Computed values

Crystal	Symmetry	System	Functional	Remark	Result
Ni	Fm-3m, #225	suspended 0.61 nm diameter [110]-oriented nanowire, 7 atoms per repeat	r2SCAN on rescaled PBEsol geometries	this method missed its lab check on elements' work functions	work function 4.50 eV
initially clean W(100) after adsorption of 5.0 F atoms per nm²	-	0.80 nm² cell	r2SCAN+rVV10	r2SCAN+rVV10's magnetism here may be an artefact; this method missed its lab check on level shifts	work function 5.51 eV; change in work function from the unmodified surface 1.08 eV
initially clean Rh(100) after adsorption of 0.9 I atoms per nm²	-	1.15 nm² cell	r2SCAN+rVV10	its electronic state is in doubt; this method missed its lab check on level shifts	work function 4.93 eV; change in work function from the unmodified surface -0.27 eV
Ta2N	P-3m1	free-standing 0.79 nm diameter [0001] nanowire, 18 atoms per repeat, as Ta12N6	RPBE on rescaled r2SCAN geometries	this method missed its lab check on elements' work functions	work function 3.64 eV